Computed values

We ran MACE-MPA-0 (machine-learned potential) on the (010) orthorhombic NiGe surface (7.0 Å thin film) and found that its surface energy is 1.34 J/m2.
We ran EAM (force field) on the (0001) Ru surface (8.5 Å thin film) and found that its surface energy is 3.03 J/m2.
We ran DFT-PBEsol on the (101̄0) HfSi surface (space group P6₃/mmc, #194) (15.9 Å thin film) and found that its surface energy is 1.51 J/m2.
When the (0001) LuAl₃ surface (space group P6₃/mmc, #194) (9.2 Å thin film) is calculated with DFT-r2SCAN, the surface energy is 1.37 J/m2.
When the (101̄0) ordered W₀.₅Mo₀.₅C surface (space group P3̄m1, #164) (10.1 Å thin film) is calculated with DFT-PBEsol (remark: doubtful: it includes the strain energy of another functional's geometry), the surface energy is 2.68 J/m2.
When the (101̄0) AlN surface (5.4 Å thin film) is calculated with PW91 (remark: doubtful: it includes the strain energy of another functional's geometry), the surface energy is 1.98 J/m2.
When the (11-20) surface of GeSiCSn (space group R3m) (5.7 Å film) is calculated with DFT-PBEsol (remark: doubtful: it includes the strain energy of another functional's geometry), the surface energy is 1.26 J/m2.
When the (10-10) surface of hcp Sc (space group P63/mmc) (17.2 Å film) is calculated with DFT-PBE, the surface energy is 1.20 J/m2.
When the (110) surface of Ca4ZnO5 (space group I4/m) (21.1 Å film) is calculated with RPBE (remark: doubtful: it includes the strain energy of another functional's geometry), the surface energy is 1.12 J/m2.
When the (111) cubic Mg₂Ge surface (3.7 Å thin film) is calculated with DFT-PBEsol, the surface energy is 0.69 J/m2.
We ran PET-MAD-S 1.6 (machine-learned potential) on the (100) surface of Pt2GeSi (space group Pmma) (4.9 Å film) and found that its surface energy is 0.65 J/m2.
We ran DFT-PBEsol on the (112̄0) Hf₄C₃N surface (space group R3̄m, #166) (4.9 Å thin film) (remark: doubtful: it includes the strain energy of another functional's geometry) and found that its surface energy is 3.94 J/m2.
Measurements on BaF2 (Fm-3m) find a surface energy of 0.28 J/m² (experimental). We ran DFT-PBEsol on the (001) orthorhombic BaF₂ surface (space group Pnma, #62) (16.0 Å thin film) (remark: doubtful: it includes the strain energy of another functional's geometry) and found that its surface energy is 0.52 J/m2.
We ran MACE-MPA-0 (machine-learned potential) on the (112̄0) Cd₂AsCl surface (space group P3m1, #156) (6.6 Å thin film) and found that its surface energy is 0.11 J/m2.
We ran SevenNet-l3i5 (machine-learned potential) on the (100) ZrTiGeSi₃ surface (space group C2, #5) (8.7 Å thin film) and found that its surface energy is 1.41 J/m2.
When the (11-20) surface of RbCd4As3 (space group R-3m) (4.5 Å film) is calculated with DFT-PBE (remark: doubtful: it includes the strain energy of another functional's geometry), the surface energy is 0.40 J/m2.
When the (100) Hf₄PdCd surface (space group C2/m, #12) (5.9 Å thin film) is calculated with PET-MAD-S 1.6 (machine-learned potential), the surface energy is 2.86 J/m2.
We ran revPBE on the (100) 2H Cu₃Al martensite surface (8.5 Å thin film) (remark: doubtful: it includes the strain energy of another functional's geometry) and found that its surface energy is 1.14 J/m2.
When the (110) surface of ThSi2-type BaGe2 (space group I41/amd) (8.3 Å film) is calculated with PET-OMat-S (machine-learned potential), the surface energy is 0.45 J/m2.
We ran DFT-PBE on the (001) PdSi surface (space group P4/nmm, #129) (5.0 Å thin film) and found that its surface energy is 0.98 J/m2.
We ran PET-OMat-S (machine-learned potential) on the (112̄0) ordered Sc₀.₅Al₀.₅N surface (space group R3̄m, #166) (7.6 Å thin film) and found that its surface energy is 2.60 J/m2.
We ran DFT-PBE on the (010) YHfCoNi surface (space group Pmc2₁, #26) (10.3 Å thin film) and found that its surface energy is 1.44 J/m2.
When the (001) ScAu₂ surface (space group I4/mmm, #139) (13.2 Å thin film) is calculated with PET-OMAD-S (machine-learned potential), the surface energy is 1.56 J/m2.
We ran optB88-vdW on the (100) surface of ZrCuInBi (space group P4/nmm) (6.3 Å film) (remark: doubtful: it includes the strain energy of another functional's geometry) and found that its surface energy is 1.02 J/m2.
We ran DFT-PBE on the (001) CdAs surface (space group Pbca, #61) (12.2 Å thin film) and found that its surface energy is 0.35 J/m2.
When the (001) surface of C54 TiSi2 (space group Fddd) (10.7 Å film) is calculated with PET-MAD-S 1.6 (machine-learned potential), the surface energy is 1.95 J/m2.
When the (010) CoNiB surface (space group Ima2, #46) (9.8 Å thin film) is calculated with DFT-PBEsol, the surface energy is 3.24 J/m2.
When the (100) surface of YCrO3 (space group Pnma) (5.5 Å film) is calculated with MACE-MPA-0+D3(BJ) (machine-learned potential) (remark: not the ground state), the surface energy is 1.76 J/m2.
We ran PET-OMat-S (machine-learned potential) on the (001) CoNiGeSi surface (space group P2₁/m, #11) (17.6 Å thin film) and found that its surface energy is 1.42 J/m2.
When the (110) MnCo₂Ni surface (space group Pmm2, #25) (4.1 Å thin film) is calculated with DFT-PBE, the surface energy is 1.99 J/m2.
When the (100) surface of PtPdSi2 (space group Pmn21) (7.1 Å film) is calculated with DFT-PBEsol, the surface energy is 1.68 J/m2.
We ran DFT (LDA) on the (100) surface of VO₂(R) (4.6 Å thin film) (remark: doubtful: it includes the strain energy of another functional's geometry) and found that its surface energy is 1.27 J/m2.